First-principles data

compound, symmetry, system, functional, result
K2CuAuCl6, I4/mmm, "+1.5% biaxial strain in the (001) plane, other dimensions held", SevenNet-0 (machine-learned potential), "energy relative to the unstrained cell 0.787 meV/atom; mean in-plane stress, positive in tension 0.263 GPa"
Co9B2Ge4, I-42m, "+4.5% uniaxial strain along [001], other dimensions held", SevenNet-0 (machine-learned potential), "energy relative to the unstrained cell 14.96 meV/atom; uniaxial stress, positive in tension 9.414 GPa"